Computed values

NbW4MoC6 in P-6m2 was studied in DFT-PBEsol, where its formation energy equals -0.24 eV atom⁻¹.
Within PBE+D2, ordered AlSe0.75S0.25 in P3m1, trigonal (remark: doubtful: it includes the strain energy of another functional's geometry) is found to have a formation energy of -0.75 eV atom⁻¹.
Within PBE+U, Ba2Y2Mn4O11 in Cmmm, orthorhombic is found to have a magnetization M of 0.84 μ_B/atom.
Within PW91, Co2NiSi6 in Immm, orthorhombic is found to have an atomic volume of 13.1 Å³ per atom.